First-principles data

We ran Boltzmann equation in r²SCAN+rVV10, with As's mass set to 45.8 on BeZnGe₂As₄ in I-42m (temperature: 750, mass of: As, mass: 45.8) and found that its mean width of the phonons, as a share of their frequency, at 750 K by the Boltzmann equation in r2SCAN, with one element's mass changed is 1.67 %, its share of the lattice thermal conductivity that is tunnelling between modes at 750 K by the Boltzmann equation in r2SCAN, with one element's mass changed is 1.56 %, its share of the heat-carrying phonons' scattering that is by four-phonon collisions at 750 K by the Boltzmann equation in r2SCAN, with one element's mass changed is 19.6 % and its free path beyond which half of the heat is carried at 750 K by the Boltzmann equation in r2SCAN, with one element's mass changed is 75.5 nm.